Formula, Space group, Method, Bulk modulus [GPa]
La3MnAl3Si2 (lanthanum manganese aluminum silicide), #189, DFT (r2SCAN), 72
Ca-Ni-In compound Ca2NiIn8, #123, DFT (r2SCAN), 52